formula  symmetry  functional  result
Tl2CrCl5  P4/mmm  r2SCAN+U+rVV10  avg. Bader charge (Tl) 0.79 e; avg. Bader charge (Cr) 1.66 e; avg. Bader charge (Cl) -0.65 e
Mg2ZnRuO6  R3  r2SCAN meta-GGA  avg. Bader charge (Mg) 1.76 e; avg. Bader charge (Zn) 1.40 e; avg. Bader charge (Ru) 2.22 e; avg. Bader charge (O) -1.19 e
Ni₂IrGe  P4/mmm  r2SCAN meta-GGA  avg. Bader charge (Ni) 0.12 e; avg. Bader charge (Ir) -0.73 e; avg. Bader charge (Ge) 0.49 e
YRh₂B₂  Fddd  r2SCAN meta-GGA  avg. Bader charge (Y) 1.83 e; avg. Bader charge (Rh) -0.75 e; avg. Bader charge (B) -0.17 e
Y₂Zn₂Te  R-3m  r2SCAN meta-GGA  avg. Bader charge (Y) 1.70 e; avg. Bader charge (Zn) -0.96 e; avg. Bader charge (Te) -1.47 e
KLiPdF₅  C2/c  r2SCAN meta-GGA  avg. Bader charge (K) 0.91 e; avg. Bader charge (Li) 0.92 e; avg. Bader charge (Pd) 1.60 e; avg. Bader charge (F) -0.69 e
KCdSeF  P6₃mc  r2SCAN+rVV10  avg. Bader charge (K) 0.86 e; avg. Bader charge (Cd) 0.90 e; avg. Bader charge (Se) -0.93 e; avg. Bader charge (F) -0.83 e
TiRhCuZn  I-4m2  r2SCAN meta-GGA  avg. Bader charge (Ti) 1.42 e; avg. Bader charge (Rh) -1.09 e; avg. Bader charge (Cu) -0.34 e; avg. Bader charge (Zn) 0.01 e
PtZnAl  Cmcm  r2SCAN meta-GGA  avg. Bader charge (Pt) -2.35 e; avg. Bader charge (Zn) 0.37 e; avg. Bader charge (Al) 1.97 e
Ba₂MgPt₄Ga₃  P-4m2  r2SCAN meta-GGA  avg. Bader charge (Ba) 1.29 e; avg. Bader charge (Mg) 1.53 e; avg. Bader charge (Pt) -1.34 e; avg. Bader charge (Ga) 0.42 e
LaMnGeO5  P-1  r2SCAN+U  avg. Bader charge (La) 2.23 e; avg. Bader charge (Mn) 1.87 e; avg. Bader charge (Ge) 2.42 e; avg. Bader charge (O) -1.30 e
InGaO₃  R-3  r2SCAN meta-GGA  avg. Bader charge (In) 1.95 e; avg. Bader charge (Ga) 2.00 e; avg. Bader charge (O) -1.32 e
C₁₂H₂₃BrO₃  P-1  r2SCAN+rVV10  avg. Bader charge (C) 0.18 e; avg. Bader charge (H) 0.07 e; avg. Bader charge (O) -1.17 e; avg. Bader charge (Br) -0.21 e
Rb₅GaCl₆  C2/m  r2SCAN+rVV10  avg. Bader charge (Rb) 0.85 e; avg. Bader charge (Ga) 0.73 e; avg. Bader charge (Cl) -0.83 e
Li2Ni(PO4)F  Pnma  r2SCAN+U  avg. Bader charge (Li) 0.91 e; avg. Bader charge (Ni) 1.41 e; avg. Bader charge (P) 3.88 e; avg. Bader charge (O) -1.57 e; avg. Bader charge (F) -0.83 e
Ta₃V  Cmcm  r2SCAN meta-GGA  avg. Bader charge (Ta) -0.13 e; avg. Bader charge (V) 0.38 e
K₄IrH₆  Im-3m  r2SCAN meta-GGA  avg. Bader charge (K) 0.71 e; avg. Bader charge (Ir) 0.04 e; avg. Bader charge (H) -0.48 e
LiMn₂P₃O₁₀  P2₁/m  r2SCAN+U  avg. Bader charge (Li) 0.92 e; avg. Bader charge (Mn) 1.62 e; avg. Bader charge (P) 3.88 e; avg. Bader charge (O) -1.58 e
FrBH₄  F-43m  r2SCAN meta-GGA  avg. Bader charge (Fr) 0.88 e; avg. Bader charge (B) 1.79 e; avg. Bader charge (H) -0.67 e
ScTiPt2  Pmma  r2SCAN meta-GGA  avg. Bader charge (Sc) 1.61 e; avg. Bader charge (Ti) 1.53 e; avg. Bader charge (Pt) -1.57 e
HfVN  P4/nmm  r2SCAN meta-GGA  avg. Bader charge (Hf) 1.90 e; avg. Bader charge (V) 0.02 e; avg. Bader charge (N) -1.92 e
EuNi2Sb2  I4/mmm  r2SCAN meta-GGA  avg. Bader charge (Eu) 1.36 e; avg. Bader charge (Ni) -0.27 e; avg. Bader charge (Sb) -0.41 e
Ta2Cr4Zn3N3  C2/c  r2SCAN meta-GGA  avg. Bader charge (Ta) 1.25 e; avg. Bader charge (Cr) 0.94 e; avg. Bader charge (Zn) -0.45 e; avg. Bader charge (N) -1.64 e
AgHgPO₄  Fdd2  r2SCAN meta-GGA  avg. Bader charge (Ag) 0.73 e; avg. Bader charge (Hg) 1.18 e; avg. Bader charge (P) 3.85 e; avg. Bader charge (O) -1.44 e